GW (G0W0@PBE) gives anatase TiO<sub>2</sub> (space group I4<sub>1</sub>/amd) (C2/c before relaxation) a calculated smallest direct gap of 3.954 eV. As measured, it has a smallest direct gap of 3.5 eV (anatase).

PW91 gives alpha-CsCl (space group Pm-3m) (under biaxial strain of -1% in the (111) plane) a calculated smallest direct gap of 5.102 eV. Experimentally, unstrained CsCl (Pm-3m) has a band gap of 8.3 eV.